Computed values

binary-encounter-Bethe (BEB) theory on G0W0 levels//ωB97X-D3(BJ) predicts that gaseous CHF3 (name: trifluoromethane) (remark: not checked against measurements) has a total electron-impact ionization cross section Q_ion(20 eV) of 0.521 Å², a total electron-impact ionization cross section Q_ion(30 eV) of 2.12 Å², a total electron-impact ionization cross section Q_ion(50 eV) of 4.03 Å², a total electron-impact ionization cross section Q_ion(70 eV) of 4.89 Å², a total electron-impact ionization cross section Q_ion(100 eV) of 5.33 Å² and a total electron-impact ionization cross section Q_ion(200 eV) of 4.98 Å².